Calculated properties

Calculations on B substituting for Ge (site 1 of 2) in ZrTiGe2O8 (Cmm2) (1 in 4) with HSE06 hybrid DFT (remark: doubtful: the moment doesn't fit the electron count, so bands are partly filled on this k-mesh) yield a theoretical largest energy gap near the Fermi level of 3.535 eV, a theoretical energy of the lowest unoccupied state relative to the highest occupied state of 0.000 eV, a total magnetization of the cell of 0.750 μ_B and a highest spin moment of any atom of 0.220 μ_B.
With r2SCAN+SOC, we obtain for a neutral missing tungsten atom (next to 6 Mo and 2 W) in Nb₂W₃Mo₂ (R3̄m, #166) (supercell size: 28 atoms, reference: pure elements) a formation enthalpy of 4.91 eV.
Calculations on the (100) surface of CrRu₂ (Pnma, #62) (7.7-Å-thick slab) with r2SCAN meta-GGA yield an electronic DOS in a window of about ±0.2 eV centered on the Fermi energy of 1.078 states/eV per atom.
With rev-vdW-DF2, we obtain for SrCa₈Pd₆ (R3̄, #148) an electronic DOS in a window of about ±0.4 eV centered on the Fermi energy of 0.450 states/eV per atom.
Calculations on the (100) surface of HfCoGe (Pnma) (9.6 Å film) with HSE06 hybrid DFT yield a theoretical band gap of 0.00 eV.
Calculations on a film with its surfaces parallel to the (112̄0) planes of IrB (approx. thickness 14 Å, Rh instead of the outermost Ir) with HISS yield an electronic DOS in a window of about ±0.2 eV centered on the Fermi energy of 0.273 states/eV per atom.
Calculations on the (001) surface of Pb₂CdS₃ (Immm, #71) (12.1-Å-thick slab) with HSE06 hybrid DFT (remark: doubtful: it includes the strain energy of another functional's geometry) yield a surface energy per unit area of 0.27 J m-2.
With HSE06 hybrid DFT, we obtain for a neutral Ru-on-Al antisite in TiRu3Al2 (P4/mmm) (24-atom cell, from the pure elements) (remark: doubtful: it includes the strain energy of another functional's geometry) a formation enthalpy of 2.36 eV.
With HSE06+D3, we obtain for CuC₃NH₄I (P1̄, #2) a theoretical band gap of 2.12 eV.
Calculations on hafnium on the yttrium site in Y₂BiO₂ (I4/mmm, #139) (site fraction 1/10) with r2SCAN meta-GGA (remark: doubtful: it includes the strain energy of another functional's geometry) yield an energy of substitution of 1.03 eV.
Calculations on Hg₃SSeTe (Imm2, #44) with HSE06 hybrid DFT yield a theoretical energy of the lowest unoccupied state relative to the highest occupied state of 0.000 eV.
With HSE06 hybrid DFT, we obtain for the (112̄0) surface of CaAg₂S₂ (P3̄m1, #164) (10.3-Å-thick slab) a surface energy per unit area of 0.61 J m-2.
Calculations on N substituting for O (site 1 of 3) in LiBa5Nb4O15 (R-3m) (1 in 15) with r2SCAN+D3(BJ) yield an electronic DOS in a window of about ±0.4 eV centered on the Fermi energy of 0.000 states/eV per atom.
Calculations on the (010) surface of ordered GeS₀.₅Te₀.₅ (P2₁/m, #11) (6.0-Å-thick slab) with DFT (PBEsol) yield an IP of 4.76 eV.
Calculations on La2Pd4GaAl3 (C222) with DFT (PBEsol) yield an electronic DOS in a window of about ±0.4 eV centered on the Fermi energy of 0.660 states/eV per atom.
Calculations on the (010) surface of ordered Zr₀.₅Ti₁.₅N (Amm2, #38) (6.9-Å-thick slab) with r2SCAN+SOC yield a WF of 3.60 eV.